GaPdBa (P2_13, no. 198), (201)-oriented surface by DFT (r2SCAN) -> work function Φ 2.84 eV
Sc5Ge4 (Pnma, no. 62), (101)-oriented surface by DFT (r2SCAN) -> work function Φ 4.14 eV
Ca5As3 (P6_3/mcm, no. 193) by Meep, on r²SCAN -> wire-grid extinction ratio (ER) at λ = 248 nm 23.5 dB, wire-grid polarizer transmittance at 248 nm 44 %
TaMo7 (Immm) by DFT (r2SCAN) -> shear modulus 121 GPa, E-modulus 314 GPa
Sr4In2N (I41/amd) by DFT (r2SCAN) -> shear modulus 26 GPa, E-modulus 62 GPa
SnLa2Te (R-3m, no. 166) by DFT (r2SCAN) -> crystal density 6.11 g/cm³, energy relative to competing phases 12 meV/atom, cohesive energy per atom 4.77 eV per atom, density of states at the Fermi energy 0.15 per eV per atom
wurtzite-stannite MgCu2SiSe4 by Boltzmann equation in r²SCAN -> fractional contribution of intermode tunnelling to κ_ph at T = 300 K from the phonon Boltzmann equation in r2SCAN 3.63 %, lattice thermal conductivity anisotropy ratio κ_max/κ_min at 300 K (BTE, r2SCAN) 1.21, lowest directional κ_L at 300 K (r2SCAN) 3.08 W/m·K, mean phonon Γ/ω at 300 K (r2SCAN BTE) 2.35 %, direction-averaged lattice contribution to the thermal conductivity at 300 K from Boltzmann transport theory at the r2SCAN level 3.52 W/m·K
half-Heusler TiPtGe (F-43m) by derived from first-order quasi-harmonic phonons in HSE06 (with r²SCAN's k-mesh correction) -> thermoelastic relaxation strength at 300 K (HSE06) 9.39 parts per thousand
Ni2CaGe2 (I4/mmm, no. 139) by r²SCAN+rVV10 -> magnetic moment per atom 0.00 Bohr magnetons per atom
chalcopyrite GaCuSe2 by DFT (r2SCAN) -> κ_L along a at 300 K (BTE, r2SCAN) 8.05 W/m·K, component of the lattice thermal conductivity tensor along b at 300 K (DFT-r2SCAN, BTE) 8.05 W/m·K, phonon thermal conductivity along the c axis at 300 K from r2SCAN Boltzmann transport calculations 8.83 W/m·K, r2SCAN BTE mean free path Λ_50 at 50% thermal conductivity accumulation at 300 K 292.6 nm, r2SCAN-BTE orientationally averaged lattice thermal conductivity at 300 K in the isotopically pure limit 8.38 W/m·K, 4ph scattering rate Γ_4ph normalised by the total rate for heat-carrying modes at 300 K (BTE with r2SCAN force constants) 15.3 %
CrB-type SrSi (Cmcm, no. 63) by r²SCAN with the coupling to phonons -> linear specific heat coefficient γ_el (r2SCAN, incl. any SOC correction) 1.54 mJ/(mol K²)
SnCs2P2 (Ibam, no. 72) by HSEsol (remark: without LO-TO splitting) -> top zone-centre optical mode 341 cm-1
BiZr2Sc (Cmcm, no. 63) by DFT (r2SCAN) -> formation energy from the elements -0.31 eV per atom
InYCa (P6_3/mmc, no. 194) by DFT (r2SCAN) -> product λ⟨ω²⟩ of EPC constant and mean square phonon frequency in r2SCAN, with any SOC correction 13 meV², logarithmic average phonon frequency ω_log in r2SCAN, including any spin-orbit correction 10.1 meV
In5Pd2Sc4 (P2/m, no. 10), (10-1)-oriented surface by DFT (r2SCAN) -> surface energy γ 1.10 J m⁻²
CdAg2SiTe4 (I-42m, no. 121), temperature: 300, bands: hse06, carriers: holes, doping: 19 by perturbation theory (r²SCAN) -> electronic relative permittivity ε_el provided to AMSET 9.4